PBEsol gives ordered HgSe₀.₅Te₀.₅ (P3m1, trigonal) (remark: doubtful: it includes the strain energy of another functional's geometry) a formation energy from the elements of -0.13 eV per atom.